crystal & symmetry & functional & minimum Ag–As interatomic distance [angstrom] & minimum Eu–Ag interatomic distance [angstrom] & minimum Sr–As interatomic distance [angstrom] \\
\hline
SrEuAg₂As₂ & P3̄m1, no. 164 & DFT (r2SCAN) & 2.61 & 3.29 & 3.36 \\